Computed values

Within DFT (r2SCAN), Sc$_3$SiSe$_2$ [C2/c] is found to have an energy of formation of -1.5 eV per atom. Ta$_6$Nb$_4$O$_7$ [P4/mmm] was studied in DFT (r2SCAN), where its energy of formation equals -1.8 eV per atom. Within DFT (r2SCAN), Sr3Eu3Mg2Si4O16 [P2/c] is found to have an energy of formation of -3.2 eV per atom. Within r²SCAN+D4, GeSiAs$_2$ [P3m1] is found to have an energy of formation of -0.1 eV per atom.